{"compound": "In5Ga2Sb3As4", "space_group": "R3m, No. 160", "method": "OFR2", "theoretical band gap [eV]": 0.0}
{"compound": "ordered AlP0.75Sb0.25", "space_group": "Amm2, No. 38", "system": "+1% uniaxial strain along [100]", "method": "B1WC", "theoretical band gap [eV]": 1.2}
{"compound": "ordered In0.5Ga0.5As0.75Sb0.25", "space_group": "P3m1, No. 156", "system": "at 1.5 GPa", "method": "GGA-PBEsol", "theoretical band gap [eV]": 0.0}
{"compound": "ordered LiMg0.5Zn0.5", "space_group": "Fm-3m, No. 225", "method": "HSE12s", "theoretical band gap [eV]": 0.0}
{"compound": "palmierite-type strontium orthovanadate", "system": "-1.5% biaxial strain in the (10-10) plane", "method": "LC-ωPBE", "theoretical band gap [eV]": 10.8, "expt.": "unstrained Sr3V2O8 (rhombohedral, R-3m): optical gap 3.85 eV (fundamental absorption boundary, optical absorption)"}
{"compound": "BaAu2GaGe", "space_group": "I-4m2", "system": "-2.25% biaxial strain in the (110) plane", "method": "r2SCAN+SOC", "theoretical band gap [eV]": 0.0}
{"compound": "NaAgCdSnS4", "space_group": "I-4", "method": "HSE", "theoretical band gap [eV]": 2.0}
{"compound": "LiBeZrAu", "space_group": "F-43m", "method": "PBE0", "theoretical band gap [eV]": 1.8}